First-principles data

| Crystal | Space group | System | Method | Remark | Result |
|---|---|---|---|---|---|
| In₄Al₂P₅Sb | P1 | neutral native antimony interstitial (Sbᵢ), relative to the pure elements, supercell of 48 atoms | DFT-HSE06 | doubtful: it includes the strain energy of another functional's geometry | defect formation energy 4.3 eV |
| Fe₂ZrSi₂(100) slab | I4/mmm | 5.7 Å thick film | DFT-PBEsol | - | γ_surf 2.9 J/m² |
| SrCaNI | R3̄m | - | DFT-PBEsol | - | formation energy -1.3 eV/atom |
| 4H-silver monoiodide | - | 2D form, 2 monolayers | rVV10 | - | ionization potential 5.8 eV |
| SrPbTeO₆ | P312 | neutral oxygen vacancy (V_O), relative to the pure elements, supercell of 27 atoms | DFT-PBEsol | - | defect formation energy 2.4 eV |
| SnSi6C | Cm | (010) surface, 3.6 Å film | HSEsol | - | electron affinity (EA) 4.2 eV |
| BaSr₂Cu₃As₃ | R32 | - | rev-vdW-DF2 | doubtful: it includes the strain energy of another functional's geometry | excess enthalpy over a mechanical mixture of P6̄m2 SrCuAs and P6̄m2 BaCuAs 9.949 meV/atom |
| CoPt₄ | R3̄m | - | DFT-PBEsol | - | DOS near EF (about ±0.2 eV) 1.199 states/eV per atom; spin polarisation near the Fermi level -13.80 %; G_VRH 89.53 GPa; Young's modulus (Voigt–Reuss–Hill average) 242.1 GPa; second-order elastic constant C11 454.0 GPa; second-order elastic constant C12 205.5 GPa |
| CrRh₃(111) slab | Pm3̄m | 4.3 Å thick film | PBEsol+SOC | doubtful: it includes the strain energy of another functional's geometry | γ_surf 2.5 J/m² |
| Ga7AlN8 | P3m1 | C substituting for N (site 6 of 8), 12.5% C | DFT (LDA) | - | calculated gap between the highest occupied and lowest unoccupied levels 0.000 eV |
| TiTa2W8 | - | (001) film, about 14 Å thick (on the ordered crystal's own axes), with Mo for the outermost W | WC | - | workfunction 3.4 eV |
| GaAl₄N₅ | I4/m | - | DFT-PBEsol | - | mean atomic volume 9 Å³/atom |
| Ta₆WMo₅ | C2/m | substitutional vanadium on the molybdenum site (site 3 of 3), substituted fraction x = 1/10 | DFT-PBEsol | - | lattice constant a 7.817 Å; lattice parameter b 13.54 Å; c 4.517 Å; average distance from the dopant site to its 8 nearest neighbors 2.764 Å; volume change per atom -0.410 % |
| In2MnHfTiS6 | C2 | - | mBEEF | - | directional harmonic mean hole mass ⟨1/mh*⟩⁻¹ 0.347 m_0; largest on-site spin moment 4.373 μ_B |
| Ag3CuF8 | R-3m | neutral Ag interstitial, 24-atom cell | DFT-HSE06 | doubtful: a hybrid seldom loses a moment, so this one has probably kept a false state from its start | calculated max. energy gap near EF 1.985 eV; calculated gap between the highest occupied and lowest unoccupied levels 0.000 eV; net magnetic moment of the simulation cell (spin only) 0.000 μ_B; largest on-site spin moment 1.138 μ_B |
| GaGeTe₃ | P3̄1m | - | HSE06+D3(BJ) | - | mean atomic volume 28 Å³/atom |